DFT results

When N on O's site in amorphous InGaZnO4 of low density (5.53 g/cm³) (at an O site originally bonded to Zn at 2.07 Å, In at 2.09 Å, In at 2.15 Å, Zn at 2.17 Å) is calculated with HSE06 (relaxed in HSE06) (remark: a learned potential made the glass; not checked against measurements, and a related check on crystals missed; one site in one model), the ΔE for filling V_O with ½N$_{2}$ (q = 0 → -1, E$_{F}$ = E$_{CBM}$, negative if favorable) is 0.78 eV and the ΔE for filling V_O with ½N$_{2}$ (q = +2 → -1, E$_{F}$ = E$_{CBM}$, negative if favorable) is 0.42 eV.

When substitutional N at the O site in a-InGaZnO with In:Ga:Zn = 1:3:2 (O site, original bond lengths Ga–O 1.84 Å, Zn–O 1.98 Å, Ga–O 2.01 Å, Zn–O 2.16 Å) is calculated with HSE06 (relaxed in HSE06) (remark: a learned potential made the glass; not checked against measurements, and a related check on crystals missed; one site in one model), the ΔE for filling V_O with ½N$_{2}$ (q = 0 → -1, E$_{F}$ = E$_{CBM}$, negative if favorable) is -0.57 eV and the ΔE for filling V_O with ½N$_{2}$ (q = +2 → -1, E$_{F}$ = E$_{CBM}$, negative if favorable) is -0.78 eV.